{"formula": "B8 AlAs", "xc": "r2SCAN+rVV10", "remark": "with most of the surface rearranged", "elongation of the equilibrium shape": 1.19, "flatness of the equilibrium shape": 1, "share of the equilibrium shape on its main form of face [%]": 80, "mean surface energy of the equilibrium shape [J/m²]": 0.71, "formation energy of a 5 nm particle [eV per atom]": -0.218, "sphericity of the equilibrium shape": 0.93}
{"formula": "orthorhombic Cs3TiS3", "sg": "Cmce", "xc": "HSE06", "calculated band gap [eV]": 1.70}
{"formula": "ilmenite-type ZnSiO3", "sg": "R-3", "measured": "density 5.253 g/cm³ (ilmenite, X-ray density, powder X-ray diffraction)", "xc": "r2SCAN", "density [g/cm³]": 5.24, "energy above competing phases [meV/atom]": 115, "cohesive energy [eV/atom]": 5.31}
{"formula": "hexagonal Tm6AgTe2", "sg": "P-62m", "xc": "PBEsol", "volume [Å³/atom]": 25.2}
{"formula": "ZrPd6Zn", "sg": "P4/mmm", "case": "(201) surface", "xc": "r2SCAN", "surface energy [J/m2]": 1.61}
{"formula": "rhombohedral MgPtAl2O6(10-14) surface", "sg": "R3", "xc": "r2SCAN", "remark": "may be polar", "surface energy [J/m2]": 1.94}
{"formula": "orthorhombic BaTb2Se4", "sg": "Pnma", "xc": "HSE06", "remark": "4f levels left out", "calculated least direct gap [eV]": 2.14, "calculated band gap with spin-orbit coupling [eV]": 2.04}
{"formula": "AgI", "sg": "P4/nmm", "case": "(102) surface", "xc": "r2SCAN+rVV10", "remark": "perhaps lowered by a distortion", "surface energy [J/m2]": 0.25}
{"formula": "ZnInSbO5", "sg": "Cmc21", "xc": "r2SCAN", "volume [Å³/atom]": 13.1}
{"formula": "tetragonal Rb4Nb12O19", "sg": "I4/mmm", "xc": "r2SCAN", "density [g/cm³]": 6.04, "energy above competing phases [meV/atom]": 20, "cohesive energy [eV/atom]": 6.27, "states at Fermi level [per eV per atom]": 0.27}
{"formula": "monoclinic LiAgZn4Al2O8(210) surface", "sg": "Pm", "xc": "r2SCAN", "surface energy [J/m2]": 1.01}
{"formula": "monoclinic Cu2HgGeTeS3", "sg": "Cm", "xc": "HSE06 with spin-orbit coupling where it matters, averaged at 300 K, over all directions", "mean hole mass in HSE06 [mₑ]": 0.68}
{"formula": "trigonal ordered Ba0.5Ca0.5Al2Si2O8", "sg": "P-3", "xc": "r2SCAN+rVV10", "net magnetic moment [μB/atom]": 0.00}
{"formula": "CaSnTe2", "sg": "P4/mmm", "xc": "evGW0", "calculated band gap [eV]": 0.63}
{"formula": "monoclinic ordered CuInSe1.5S0.5", "sg": "C2", "xc": "HSE06 with spin-orbit coupling", "excess of the least direct gap over the band gap by HSE06 with spin-orbit coupling [eV]": 0.00, "narrowing of HSE06's band gap by spin-orbit coupling [eV]": 0.06}
{"formula": "hexagonal LaTa7O19", "sg": "P-6c2", "xc": "HSE06", "calculated band gap [eV]": 4.72}